## MgZnSi (F-43m)
RPA@r²SCAN results
excess enthalpy over a mechanical mixture of Fm-3m Mg2Si and Fm-3m Zn2Si: 2.246 meV atom⁻¹